Calculated properties

| Compound | Theory | Remark | Reaction energy (each species adsorbed separately) [eV] |
|---|---|---|---|
| CF₂O* → CFO* + F* on Ru(0001) | RPBE//rev-vdW-DF2 | not checked against measurements | -0.93 |